Calculated properties

At the PBEsol level, Hf2ScN (space group P63/mmc) shows a K0 of 126 GPa.
At the BEEF-vdW level, Ti2Co3Al (space group R-3m, no. 166) shows a K0 of 175 GPa.
According to PBEsol, MgHg3SeTe3 (space group P3m1) has a K0 of 42 GPa.
According to PET-MAD-S 1.6 (machine-learned potential), Mo4GaPbC2 (space group P-6m2) has a K0 of 183 GPa.
At the PBEsol level, In2PAs (space group P-4m2, no. 115) shows a K0 of 61 GPa.
According to PBEsol, Cd2LuPt (space group Cmcm, no. 63) has a K0 of 98 GPa.
At the SevenNet-l3i5 (machine-learned potential) level, HfTiZr2Pt2Si6 (space group Cm, no. 8) shows a K0 of 142 GPa.
According to PET-OMat-S (machine-learned potential), Mg2Co2Ga (space group Immm, no. 71) has a K0 of 87 GPa.
At the PET-OMat-S (machine-learned potential) level, Cr3Sn (space group Pm-3n, no. 223) shows a K0 of 210 GPa.
At the PET-MAD-S 1.6 (machine-learned potential) level, RbLiSnF6 (space group P312, no. 149) shows a K0 of 29 GPa.
At the r2SCAN level, CoRuAl (space group P3m1, no. 156) (in the unit cell of CoAgAl) (remark: doubtful) shows a K0 of 112 GPa.
According to PET-OMat-S (machine-learned potential), SrAu2 (space group P6/mmm, no. 191) has a K0 of 46 GPa.
According to MACE-MPA-0 (machine-learned potential), TiTe5 (space group Cmmm, no. 65) has a K0 of 43 GPa.
According to PET-OMat-S (machine-learned potential), NbCu7 (space group Fm-3m, no. 225) has a K0 of 137 GPa.
According to r2SCAN, manganese selenide (MnSe) (space group P63/mmc, no. 194) (remark: not the ground state; doubtful: it relaxed to a cell whose proportions differ from the given one's by over 8%) has a K0 of 73 GPa.
At the r2SCAN level, Ta2Cu2C (space group R-3m) shows a K0 of 188 GPa.